Calculated properties

Q: What does PBEsol ΔSCF on r²SCAN+rVV10 geometries give for a C atom (bonded to 2 H, N and C) of intact adsorbed (3-aminopropyl)triethoxysilane on a-Al₂O₃ (7.2 OH/nm²) (coverage 0.45 per nm²) (remark: not checked against measurements; one small patch, and a learned potential made the glass; the surface is metastable, as it has a lower form)?
A: The core-level C 1s binding-energy shift (relative to C bonded to 2 H, N and C in gaseous APTES) is 0.23 eV.

Q: What does PBEsol ΔSCF on r²SCAN+rVV10 geometries give for a C atom (in C10H12HfLaO3; bonded to H, 2 C and La; one of 10 alike) of the adsorbed product of the step Hf-O-H* + LaCp3 → Hf-O-La(C5H5)2* + CpH (earlier: HfCl4 binds at O-H and loses Cl as HCl, then H2O replaces the grafted group's Cl with OH, releasing HCl (three times)) on low-cristobalite SiO₂ (101) facet terminated by single silanols at 4.9/nm² (coverage 0.61 per nm²) (remark: not checked against measurements; the product may have lower forms; less sure, as electrons probably drifted into a level that the hole pulls down)?
A: The core-level C 1s binding-energy shift (relative to C bonded to H, 2 C and La in gaseous LaCp3) is 0.04 eV.

Q: What does RPBE ΔSCF on r²SCAN+rVV10 geometries give for a C atom (bonded to H, 2 C and Mo, and to Ru of the surface) of intact adsorbed Mo(C6H6)2 on Ru(0001), with a quarter layer of O in hcp hollows (2×2) (coverage 0.99 per nm²) (remark: not checked against measurements; partly dissociated, with a bond stretched by over 18%; at best metastable, as a reacted form is lower; a bond of the surface opens)?
A: The core-level C 1s binding-energy shift (relative to C bonded to H, 2 C and Mo in gaseous Mo(C6H6)2, after adding the adsorbate-free surface's work function) is -0.38 eV.

Q: What does r²SCAN ΔSCF on r²SCAN+rVV10 geometries give for a C atom (bonded to H and 2 C; one of 5 alike) of intact adsorbed aniline on bare AlN(10-10) (coverage 1.08 per nm²) (remark: not checked against measurements)?
A: The C 1s XPS binding-energy shift w.r.t. C bonded to H and 2 C in gas-phase benzenamine, averaged over 5 such atoms is 0.42 eV, the initial-state part of the C 1s shift (relative to C bonded to H and 2 C in gaseous aniline, a mean over 5 such atoms) is 1.69 eV and the final-state (screening) part of the C 1s shift (relative to C bonded to H and 2 C in gaseous aniline, a mean over 5 such atoms) is -1.27 eV.

Task: estimate the HSE06 ΔSCF result for a C atom (bonded to 4 Si at 1.78 to 1.87 Å; 2.7 Å from the defect's centre; 1.6 Å into the 4H-SiC from the interface at the Si face (0001) of 4H-SiC) at interstitial H (charge +1; 1.1 Å into the amorphous SiO2 from the interface at the Si face (0001) of 4H-SiC) in a stack of nitrogen-containing SiO₂ on the ±(0001) surfaces of 4H-SiC (remark: atoms' shifts narrowly missed their lab check; one small model of the interface).
Answer: C 1s BE shift vs. the same atom without the defect 1.62 eV

Task: estimate the RPBE ΔSCF on r²SCAN+rVV10 geometries result for a C atom (bonded to H, 2 C and Pt, and to Co of the surface; one of 2 alike) of intact adsorbed Pt(MeCp)Me3 on uncovered (0001) face of cobalt (coverage 1.19 per nm²) (remark: not checked against measurements; at best metastable, as a reacted form is lower).
Answer: core-level C 1s binding-energy shift (relative to C bonded to H, 2 C and Pt in gaseous Pt(MeCp)Me3, a mean over 2 such atoms, after adding the adsorbate-free surface's work function) -0.75 eV

Q: What does r²SCAN ΔSCF on r²SCAN+rVV10 geometries give for a C atom (in C4F4; bonded to 2 F and C, and to O of the surface) of reacted hexafluorobutadiene (split into C4F4 (on Hf and O) and 2 × F (on Hf)) on bare monoclinic HfO2(001) (coverage 0.95 per nm²) (remark: not checked against measurements; the surface is metastable, as it has a lower form; other products may be lower; less sure, as electrons probably drifted into a level that the hole pulls down)?
A: The chemical shift ΔEb of the carbon 1s binding energy relative to carbon bonded to 2 fluorine atoms and to carbon in C₄F₆ vapour is 0.45 eV and the final-state contribution to the C 1s core-level shift relative to C bonded to 2 F and C in gas-phase C₄F₆ is -1.03 eV.

Q: What does PBEsol ΔSCF on r²SCAN+rVV10 geometries give for a C atom (in C5H4; bonded to H and 2 C, and to 2 W of the surface; one of 2 alike) of the adsorbed product of the step C5H5* → C5H4* + H* (earlier: Cp is adsorbed alone) on uncovered (110) face of tungsten (coverage 0.88 per nm²) (remark: not checked against measurements; the product may have lower forms)?
A: The core-level C 1s binding-energy shift (relative to C bonded to H and 2 C in gaseous CpH, C-C 1.35 to 1.46 Å, after adding the adsorbate-free surface's work function) is -0.57 eV.

Q: What does HSE06 ΔSCF on r²SCAN+rVV10 geometries give for a C atom (bonded to 3 H and Al; C-Al 2.01 Å; one of 2 alike) of intact adsorbed AlMe3 on β-Si₃N₄(10-10) surface with 4.5 NH₂ and 4.5 NH groups per nm² (coverage 0.76 per nm²) (remark: not checked against measurements)?
A: The ΔBE(C 1s) vs. C bonded to 3 H and Al in AlMe3(g) is -2.03 eV.

Task: estimate the r²SCAN ΔSCF on r²SCAN+rVV10 geometries result for a C atom (bonded to 3 H and C; one of 4 alike) of intact adsorbed SiH2(NEt2)2 on clean monoclinic ZrO₂(-111) surface (coverage 0.75 per nm²) (remark: not checked against measurements).
Answer: C 1s core-level shift (CLS) relative to C bonded to 3 H and C in gas-phase SiH2(NEt2)2 -0.45 eV, initial-state part of the C 1s shift (relative to C bonded to 3 H and C in gaseous SiH2(NEt2)2) 0.54 eV and final-state (screening) part of the C 1s shift (relative to C bonded to 3 H and C in gaseous SiH2(NEt2)2) -0.99 eV

Q: What does r²SCAN ΔSCF on r²SCAN+rVV10 geometries give for a C atom (in C6H18HfN3; bonded to 3 H and N; C-N 1.47 Å; one of 5 alike) of the adsorbed product of the step Hf(NMe2)4 → Hf(NMe2)3* + NMe2* on uncovered (111) face of iridium (coverage 0.98 per nm²) (remark: not checked against measurements; the product may have lower forms)?
A: The core-level C 1s binding-energy shift (relative to C bonded to 3 H and N in gaseous Hf(NMe2)4, a mean over 8 such atoms, after adding the adsorbate-free surface's work function) is -0.06 eV, the initial-state part of the C 1s shift (relative to C bonded to 3 H and N in gaseous Hf(NMe2)4, a mean over 8 such atoms, after adding the adsorbate-free surface's work function) is 2.27 eV and the final-state (screening) part of the C 1s shift (relative to C bonded to 3 H and N in gaseous Hf(NMe2)4, a mean over 8 such atoms, after adding the adsorbate-free surface's work function) is -2.33 eV.

Q: What does r²SCAN ΔSCF on r²SCAN+rVV10 geometries give for a C atom (in C2H6In; bonded to 3 H and In; one of 2 alike) of the adsorbed product of the step N-H* + InMe3 → N-InMe2* + CH4 on Si(100)-(2×1), with one NH2 and one H on each dimer, and every NH2 on the same side of the row (coverage 0.85 per nm²) (remark: not checked against measurements; the product may have lower forms)?
A: The C 1s core-electron binding energy shift (ΔCEBE) from C attached to 3 H and one In in gaseous Me3In is -1.41 eV, the initial-state part of the C 1s shift relative to C bonded to 3 H and In in gaseous InMe3 is -0.21 eV and the ΔBE_FS(C 1s) vs. C bonded to 3 H and In in gas-phase In(CH3)3 is -1.20 eV.

Q: What does r²SCAN ΔSCF on r²SCAN+rVV10 geometries give for a C atom (bonded to H, 2 C and Ru, and to Pd of the surface) of intact adsorbed Ru(EtCp)2 on uncovered (111) face of palladium (coverage 0.95 per nm²) (remark: not checked against measurements; partly dissociated, with a bond stretched by over 18%)?
A: The EB(C 1s) + Φ(adsorbate-free surface) − EB(C 1s of C bonded to H, 2 C and Ru in gaseous Ru(EtCp)2, heavy neighbors at 1.43, 1.43 and 2.18 Å) is -0.15 eV, the initial-state part of the C 1s shift (relative to C bonded to H, 2 C and Ru in gaseous Ru(EtCp)2, 1.43, 1.43 and 2.18 Å from its heavy neighbours, after adding the adsorbate-free surface's work function) is 2.29 eV and the final-state (screening) part of the C 1s shift (relative to C bonded to H, 2 C and Ru in gaseous Ru(EtCp)2, 1.43, 1.43 and 2.18 Å from its heavy neighbours, after adding the adsorbate-free surface's work function) is -2.44 eV.

Q: What does CCSD(T) with a fixed core hole on r²SCAN+rVV10 geometries give for a C atom (bonded to H, C and N; the higher in binding energy of 2 such) of gaseous imidazole (isolated molecule)?
A: The shift in C 1s core ionisation energy relative to carbon attached to 4 H in CH₄ gas is 0.45 eV.

Task: estimate the r²SCAN ΔSCF on r²SCAN+rVV10 geometries result for a C atom (in C5H13InNO; bonded to 2 H, C and In) of the adsorbed product of the step O-InMe(dmp)* + H2O → O-In(OH)(dmp)* + CH4 (earlier: InMe2(dmp) binds at O-H and loses Me as CH4; dmp = 3-dimethylaminopropyl) on hydroxylated (0001) slab of wurtzite ZnO (bridging OH: 5.6 nm⁻²) (coverage 0.92 per nm²) (remark: not checked against measurements; the slab has an unscreened polarization field; the product may have lower forms).
Answer: core-level C 1s binding-energy shift (relative to C bonded to 2 H, C and In in gaseous InMe2(dmp)) -1.42 eV, initial-state part of the C 1s shift (relative to C bonded to 2 H, C and In in gaseous InMe2(dmp)) -0.39 eV and final-state (screening) part of the C 1s shift (relative to C bonded to 2 H, C and In in gaseous InMe2(dmp)) -1.03 eV

Q: What does PBEsol ΔSCF on r²SCAN+rVV10 geometries give for a C atom (in C2H6Si; bonded to 3 H and Si) of reacted SiMe3Cl (split into C2H6Si (on Ta), CH3 (on Ta) and Cl (on Ta)) on bare θ-TaN(0001), ending in Ta (coverage 1.12 per nm²) (remark: not checked against measurements; the surface is metastable, as it has a lower form; other products may be lower)?
A: The vacuum-referenced C 1s binding-energy shift (work function of the adsorbate-free surface added) vs. C bonded to 3 H and Si in gas-phase trimethylsilyl chloride is -0.90 eV.

Q: What does RPBE ΔSCF on r²SCAN+rVV10 geometries give for a C atom (bonded to 2 H, C and P) of intact adsorbed BuPO3H2 on uncovered (111) face of copper (coverage 0.67 per nm²) (remark: not checked against measurements)?
A: The core-level C 1s binding-energy shift (relative to C bonded to 2 H, C and P in gaseous BuPO3H2, after adding the adsorbate-free surface's work function) is -1.03 eV.

Q: What does CCSD(T) with a fixed core hole on r²SCAN+rVV10 geometries give for a C atom (bonded to 3 H and Si; one of 3 alike) of gaseous trimethylsilane (SiHMe3) (isolated molecule)?
A: The shift in C 1s core ionisation energy relative to carbon attached to 4 H in CH₄ gas is -0.93 eV.

Task: estimate the r²SCAN ΔSCF on r²SCAN+rVV10 geometries result for a C atom (bonded to H and 2 C, and to Ti of the surface; one of 2 alike) of intact adsorbed benzaldehyde on clean TiN(100) surface (coverage 0.86 per nm²) (remark: not checked against measurements).
Answer: core-level C 1s binding-energy shift (relative to C bonded to H and 2 C in gaseous benzaldehyde, a mean over 2 such atoms, after adding the adsorbate-free surface's work function) -3.84 eV, initial-state part of the C 1s shift (relative to C bonded to H and 2 C in gaseous benzaldehyde, a mean over 2 such atoms, after adding the adsorbate-free surface's work function) -1.25 eV and final-state (screening) part of the C 1s shift (relative to C bonded to H and 2 C in gaseous benzaldehyde, a mean over 2 such atoms, after adding the adsorbate-free surface's work function) -2.59 eV

Task: estimate the r²SCAN ΔSCF on r²SCAN+rVV10 geometries result for a C atom (bonded to 3 F, and to Si of the surface) of intact adsorbed CF3 on bare C54-TiSi2(001) (coverage 0.64 per nm²) (remark: not checked against measurements; the thin slab distorts; the surface is metastable, as it has a lower form).
Answer: XPS chemical shift of C 1s vs. C bonded to 4 H in CH₄(g) (adsorbate-free surface work function added) 3.64 eV, initial-state C 1s binding energy shift (vs. C bound to 4 H in gaseous CH₄, work function of the adsorbate-free surface added) 6.95 eV and final-state (FS) term of the C 1s CLS (ref. C bound to 4 H in CH₄ gas, adsorbate-free surface WF added) -3.31 eV

Task: estimate the PBEsol ΔSCF on r²SCAN+rVV10 geometries result for a C atom (bonded to O and Co, and to 3 Mo of the surface; one of 4 alike) of intact adsorbed dicobalt hexacarbonyl tert-butylacetylene on bare Mo(110) (coverage 0.65 per nm²) (remark: not checked against measurements; partly dissociated, with a bond stretched by over 18%).
Answer: core-level C 1s binding-energy shift (relative to C bonded to O and Co in gaseous CCTBA, a mean over 6 such atoms, after adding the adsorbate-free surface's work function) -3.62 eV

Task: estimate the HSE06 ΔSCF on r²SCAN+rVV10 geometries result for a C atom (in C3H9Si; bonded to 3 H and Si; one of 2 alike) of reacted SiMe3Cl (split into C3H9Si (on O and Y) and Cl (on Y)) on bixbyite Y₂O₃ exposing an adsorbate-free (111) plane (coverage 0.52 per nm²) (remark: not checked against measurements; other products may be lower).
Answer: C 1s core-electron binding energy shift (ΔCEBE) from the C site with 3 H and one Si as bonded neighbours in an isolated SiMe3Cl molecule -1.24 eV

Q: What does PBEsol ΔSCF on r²SCAN+rVV10 geometries give for a C atom (bonded to 3 H and Si; one of 3 alike) of intact adsorbed SiMe3Cl on bare Si0.5Ge0.5(100), with buckled dimers (p(2×2)) (coverage 0.82 per nm²) (remark: not checked against measurements; one random arrangement of the alloy; at best metastable, as a reacted form is lower)?
A: The C 1s core-electron binding energy shift (ΔCEBE) from the C site with 3 H and one Si as bonded neighbours in an isolated SiMe3Cl molecule is -0.52 eV.

Q: What does r²SCAN ΔSCF on r²SCAN+rVV10 geometries give for a C atom (in C12H33N4Zr; bonded to 3 H and N; one of 4 alike) of reacted Zr(NEtMe)4 (turned into C12H33N4Zr (with H from the slab, on Ga and O)) on a-InGaZnO₄ (6.9 OH/nm²) (coverage 0.43 per nm²) (remark: not checked against measurements; one small patch, and a learned potential made the glass; the surface is metastable, as it has a lower form; other products may be lower)?
A: The ΔEB C 1s relative to Zr(NEtMe)4 in the gas phase, C with 3 H and N neighbours, averaged over 4 atoms is -0.85 eV, the initial-state part of the C 1s shift (relative to C bonded to 3 H and N in gaseous Zr(NEtMe)4, a mean over 4 such atoms) is -0.04 eV and the final-state (screening) part of the C 1s shift (relative to C bonded to 3 H and N in gaseous Zr(NEtMe)4, a mean over 4 such atoms) is -0.81 eV.